At the HSEsol level, KNb3O8 (P21/c, no. 14) shows a formation energy from the elements of -2.73 eV per atom.
According to r2SCAN+U, Ca2CoTaO6 (P21/m) has a formation energy from the elements of -2.85 eV per atom.
According to r2SCAN+rVV10, In4SbS8 (F-43m, no. 216) has a formation energy from the elements of -0.54 eV per atom.
At the HSE06 level, SrLa2O4 (Fd-3m, no. 227) shows a formation energy from the elements of -3.25 eV per atom.
According to r2SCAN, Hf2Fe3Al (R-3m) has a formation energy from the elements of -0.32 eV per atom.
At the r2SCAN level, Zr3N4 (Pnma, no. 62) shows a formation energy from the elements of -1.81 eV per atom.
According to r2SCAN, Ir4Si5 (P21/m, no. 11) has a formation energy from the elements of -0.72 eV per atom.
At the r2SCAN level, HfCrSi (Pnma, no. 62) shows a formation energy from the elements of -0.60 eV per atom.